[r²SCAN] ordered In0.25Ga0.75N (P3m1, no. 156), Fe-for-Ga substitution (site 3 of 3), 1/12 substitution (remark: doubtful: it includes the strain energy of another functional's geometry): substitutional energy = 1.53 eV
[PBE+D3(BJ)] TaW2MoS8 (P-6m2, no. 187), Te-for-S substitution (site 4 of 4), 1/24 substitution: substitutional energy = 1.65 eV
[SevenNet-l3i5 (machine-learned potential)] TiNbSi4 (F222, no. 22), Mn-for-Ti substitution, 1/6 substitution: substitutional energy = 1.46 eV
[GGA-PBE] sapphire (alumina), H-for-O substitution, 1/24 substitution: substitutional energy = 7.92 eV